Task: estimate the r2SCANh result for Ac₂Mg₃P₄ (P3m1).
Answer: calculated direct gap Eg^dir 1.54 eV, density 4.61 g/cm³ and formation energy ΔEcp relative to the most competing phases 33 meV/atom

Q: What does DFT-HSE06 give for RhVO₄ (Pmmn)?
A: The calculated direct gap Eg^dir is 1.12 eV.

Q: What does DFT-HSE06 give for TlYTe₂ (P6₃/mmc)?
A: The calculated direct gap Eg^dir is 2.15 eV.

Q: What does r2SCAN+U give for MnMo₂O₇ (Pnnm)?
A: The calculated direct gap Eg^dir is 2.55 eV.